MnCuAl4 in I422, V_Cu^{0} defect, calculated in a cell of 24 atoms | PBE | average outward displacement of the defect's nearest neighbors -0.052 Å | max. displacement of host atoms 0.100 Å
Ge5Si3 in P3m1, V_Ge^{0} defect (site 2 of 5), calculated in a cell of 32 atoms | PBE | average outward displacement of the defect's nearest neighbors -0.166 Å | max. displacement of host atoms 0.530 Å
NbWS3Te in P3m1, V_W^{0} defect, calculated in a cell of 24 atoms | PBE+D3(BJ) | average outward displacement of the defect's nearest neighbors 0.023 Å | max. displacement of host atoms 0.087 Å
anhydrite-type NaO4Cl, V_O^{0} defect (site 2 of 2), calculated in a cell of 36 atoms | PBEsol | average outward displacement of the defect's nearest neighbors -0.202 Å | max. displacement of host atoms 0.416 Å
GaSb in P3m1, neutral Ga vacancy, 36-atom cell | PBEsol | average outward displacement of the defect's nearest neighbors -0.316 Å | max. displacement of host atoms 0.424 Å
TiNbCo4 in F-43m, neutral Nb-on-Co antisite, 24-atom cell | PBEsol | average outward displacement of the defect's nearest neighbors 0.040 Å | max. displacement of host atoms 0.119 Å
Mg2PtO4 in Imma, V_Mg^{0} defect (4-fold site), calculated in a cell of 28 atoms | LDA | average outward displacement of the defect's nearest neighbors 0.091 Å | max. displacement of host atoms 0.135 Å
Ga2AlAs3 in P21, neutral Al vacancy, 24-atom cell | r2SCAN | average outward displacement of the defect's nearest neighbors -0.079 Å | max. displacement of host atoms 0.178 Å